According to scalar-relativistic LDA, the Si–Ag pair (neutral atoms, isolated) (lowest electronic state found, head-on collision, vs. center-of-mass energy) (remark: not checked against measurements) has a r_min(E = 1000 eV) of 0.534 angstrom and a r_min(E = 3000 eV) of 0.3633 angstrom.
At the ωB97X-D3(BJ) level, gaseous GeH2I⁻ (singlet, anion of: iodogermyl radical) shows a centre-to-ligand Ge–H distance of 1.600 angstrom, a r(Ge-I) of 2.702 angstrom, a H-Ge-H bond angle of 92 ° and a H–Ge–I angle of 93 °.
According to rev-vdW-DF2//r2SCAN+rVV10, the reaction C2F3O2* + H* → CHF3 + CO2* at a full inhibitor layer of CF3COOH (bound by CF3COOH + NH2* → C2O2F3* + NH3; 3.4 per nm²) on a-Si3N4 slab terminated by NH2 (4.3 nm⁻²) and NH (4.3 nm⁻²) (supercell area of 1.16 nm²) (remark: r2SCAN+rVV10 missed its lab check on layers' densities and losses; its edge-sharing tetrahedra may be unusually reactive; one patch of a glass that a learned potential made; the slab has a lower form) has an activation energy of 2.76 eV, a ΔE_rxn to the adsorbed products of -0.36 eV, a reaction energy including product desorption of 0.04 eV and an energy cost of desorbing the volatile by-product of 0.40 eV.
According to r2SCAN, amorphous Ni55W45 with one added Cu atom (initially placed in the largest voids and relaxed, averaged over sites) (remark: this method missed its lab check; a learned potential made the glass; single hops understate the barrier to diffusion) has a single-hop diffusion barrier, easiest hop of 1.79 eV.
At the rev-vdW-DF2 level, the elementary step *RhH → *Rh + *H on Rh(111) (remark: this method puts whole depositions too far uphill) shows a reaction energy with each species adsorbed separately of 0.03 eV.
At the B3LYP-D4/C-PCM with 12 explicit outer waters level, [Ru(NH3)3(OH)(H2O)2]²⁺ in aqueous solution (octahedrally coordinated, doublet spin state) shows a mean ruthenium–ammonia bond length of 2.115 angstrom, a Ru–O(H) bond length (avg.) of 1.976 angstrom, an average Ru–OH₂ bond length of 2.086 angstrom, a no. of H-bonds donated to outer H₂O of 9 and a number of H-bonds accepted from outer-shell waters of 3.
According to vdW-DF2, Sn(NMe2)4 adsorbed on bare Pt(111) (coverage 0.94 × 10¹⁴ cm⁻², molecular state) (remark: partly dissociated, with a bond stretched by over 18%) has a shortest bond length between an N atom of the adsorbate and an Pt atom of the surface of 2.16 angstrom.
At the transition-state theory on RPBE//r2SCAN+rVV10 level, the reaction Si-H* + MoO2Cl2 → Si-MoO2Cl* + HCl (ligand exchange on a hydrogen-ended surface) on H-passivated Si(111), one H per top Si (surface supercell of 1.15 nm²) (remark: not checked against measurements) shows a base-10 logarithm of the per-site rate (s⁻¹, per free site) of barrier crossing from the gas at 1 Torr and 100 °C of -26.7, a base-10 logarithm of the per-site rate (s⁻¹, per free site) of barrier crossing from the gas at 1 Torr and 200 °C of -20.8, a base-10 logarithm of the per-site rate (s⁻¹, per free site) of barrier crossing from the gas at 1 Torr and 300 °C of -17.0 and a base-10 logarithm of the per-site rate (s⁻¹, per free site) of barrier crossing from the gas at 1 Torr and 400 °C of -14.2.
According to transition-state theory on rev-vdW-DF2//r2SCAN+rVV10 (no better than guessing on published processes), the initial uptake of MoO2Cl2 with no inhibitor on bare Pt(111) versus amorphous HfO2 with 6.7 OH per nm² (precursor at 10 Pa) (remark: this method missed its lab check on sticking probabilities; first steps on ideal surfaces, not a film's selectivity; one patch of a glass that a learned potential made; the limits are for a further step that takes 1 s or no time; this approach missed its lab check on selectivity; uptake on Pt(111) is rough) has a lower bound on the orders of magnitude by which uptake is faster on Pt(111) than on HfO2 at 250 °C of -5.3, a lower bound on the orders of magnitude by which uptake is faster on Pt(111) than on HfO2 at 400 °C of -7.9, a lower bound on the orders of magnitude by which uptake is faster on Pt(111) than on HfO2 at 550 °C of -9.1, an upper limit of log10(R_Pt(111)/R_HfO2) for uptake at 250 °C of 0.0, an upper limit of log10(R_Pt(111)/R_HfO2) for uptake at 400 °C of 0.1 and an upper limit of log10(R_Pt(111)/R_HfO2) for uptake at 550 °C of 0.4.
At the HSE06 level, the Pb_W defect in 2H-tungsten diselenide shows a Pb–Se nearest-neighbour bond length for charge 0 of 2.69 angstrom, an off-center displacement of Pb (charge state 0) of 0.08 angstrom, a Pb–Se nearest-neighbour bond length for charge -1 of 2.68 angstrom, an off-center displacement of Pb (charge state -1) of 0.18 angstrom, a Pb–Se nearest-neighbour bond length for charge -2 of 2.68 angstrom and an off-center displacement of Pb (charge state -2) of 0.23 angstrom.
At the r2SCAN level, a nearest-neighbor C_O–Ti_Hf pair in polar orthorhombic hafnium oxide in #29 (lowest formation energy configuration for each q) (remark: the pair may not be bound; its two charges lie on unlike sites or axes; not checked against measurements) shows a (2-/3-) charge transition level above the VBM of 4.38 eV, a shift per unit pressure of the (-2/-3) defect level measured from the valence band edge, ET − EV of 40 meV/GPa and a pressure coefficient of the depth of the (-2/-3) charge transition level below the conduction band edge of -29 meV/GPa.
At the PBE0-D3(BJ)//ωB97X-D3(BJ) level, the gas-phase dissociative electron attachment e⁻ + AlMe3(OMe2) → AlMe3⁻ + Me2O (remark: not checked against measurements) shows a thermochemical reaction threshold ΔE(0 K) of 0.78 eV.
According to ωB97M-V//PBE0-D3(BJ), the gas-phase reaction VBr4 + H2O → VBr3(OH) + HBr (remark: not checked against measurements) has a 298 K reaction enthalpy of 5.0 kJ/mol, a ΔG_rxn at 298 K and 1 bar of 0.0 kJ/mol, a ΔG_rxn at 500 K and 1 bar of -5 kJ/mol and a ΔG_rxn at 700 K and 1 bar of -11 kJ/mol.
At the B2GP-PLYP-D3(BJ)//ωB97X-D3(BJ) level, the gas-phase EI fragmentation pathway WCl2(NH2) + e⁻ → [WCl2]⁺ + NH2 + 2e⁻ (remark: not checked against measurements) shows a thermochemical reaction threshold ΔE(0 K) of 12.26 eV.
According to ωB97M-V//ωB97X-D3(BJ), the reaction TiCl(NH2)2(g) + e⁻ → Ti(NH2)2⁺(g) + Cl(g) + 2e⁻ (remark: not checked against measurements) has a thermochemical reaction threshold ΔE(0 K) of 11.35 eV.
According to r2SCAN+rVV10, a freestanding (110)-oriented cubic Fm-3m ZrO2 thin film with a thickness of 7 cation layers (bare slab, symmetry preserved) (remark: this method missed its lab check; keeps its phase only while its symmetry is held) has a percent change in the distance between cation planes 1 and 2 with respect to the bulk (counting inward from each surface and averaging the two) of -22.2 %, a percent change in the distance between cation planes 2 and 3 with respect to the bulk (counting inward from each surface and averaging the two) of 13.3 % and a percent change in the distance between cation planes 3 and 4 with respect to the bulk (counting inward from each surface and averaging the two) of -3.2 %.
According to r2SCAN+rVV10 on rescaled rev-vdW-DF2 geometries, one I atom filling a monovacancy 5.4 Å beneath the Cu(100) surface (remark: the same calculation in rev-vdW-DF2 missed its lab check on pure metals) has an I-for-Cu substitutional energy with μ(I) = E(HI, gas) − ½E(H2, gas) and μ(Cu) = E(solid Cu) per atom of 2.67 eV.
According to DD-RSH-CAM, the C_O defect in rock-salt magnesium oxide has a C–O nearest-neighbour bond length for charge +6 of 1.26 angstrom, an off-center displacement of C (charge state +6) of 2.08 angstrom, a C–O nearest-neighbour bond length for charge +4 of 1.43 angstrom, an off-center displacement of C (charge state +4) of 1.78 angstrom, a C–Mg nearest-neighbour bond length for charge +1 of 2.27 angstrom and an off-center displacement of C (charge state +1) of 0.00 angstrom.
At the RPBE//r2SCAN+rVV10 level, the removal of one surface atom as GeBr2(g) on HBr adsorbed on clean Ge(100)-p(2×2) with tilted dimers, 1.6 molecules nm⁻² (cell area 1.28 nm²) (remark: not checked against measurements; an upper bound) shows a minimum removal energy over the sites sampled, any ligands coming from the surface of 2.36 eV.
According to PBE0-D3(BJ), the gas-phase reaction Zr(NMe2)3(O2CH) → ZrH(NMe2)3 + CO2 has a transition-state imaginary wavenumber (magnitude) of 184 cm^-1, a RTS(C-H) for bond breaking of 2.010 angstrom, a RTS(Zr-O) for bond breaking of 2.597 angstrom and a forming Zr-H bond length in the transition state of 1.940 angstrom.
At the HSE06 level, V_O + 2 H near the a-HfO2/a-In2O3 interface (in the amorphous In2O3, 0.6 Å away from interface 1) (remark: one site in one model; a lower structure may be missing; the passivant doesn't stay bonded at the defect; includes a wider rearrangement of the stack; not checked against measurements) shows a total detachment energy of 2 H to free atoms, Fermi level at the valence band edge of amorphous In2O3 of 12.33 eV, a binding energy of 2 H relative to free atoms (positive = bound), with the Fermi level at midgap of amorphous In2O3 of 10.29 eV and an E_bind(2 H) referenced to free atoms, positive for binding, at EF = EC of a-In2O3 of 8.26 eV.
At the PBEsol level, the band of the antisymmetric deformation of CH3 bonded to Si (4 modes per cell) at the reacting site after the step O-H* + SiMe3Cl → O-SiMe2Cl* + CH4 on a-SiO2 (4.1 OH/nm²) (simulation cell of 1.5 nm²) (remark: not checked against measurements; one small patch, and a learned potential made the glass; the product may have lower forms; rough, from few k-points) shows an integrated IR absorption intensity per cell, summed over both in-plane polarisations of 14 km/mol.
According to r2SCAN+rVV10, single Rh atom on suspended single-layer 1T-HfSe2 with one V_Se in the top face (adsorption geometry, approach from the underside) has a net atomic charge of Rh from Bader analysis of -0.68 e, a shortest Rh-Se distance of 2.44 angstrom and a shortest Rh-Hf distance of 2.62 angstrom.
According to r2SCAN + a wind-force scattering model, the vacancy-mediated jump of one Hf solute atom into an adjacent vacant Ru site in ruthenium in #194 (migration path of 2.7 Å, initial-to-final site vector (1, 1, 0) in crystal coordinates) (remark: this method missed its lab check; its sign is often wrong in transition metals) has an electron-wind parameter K = ρZ_wind for I ∥ jump vector, counted negative when the wind drives the atom along the electron flow of 60 μΩ cm.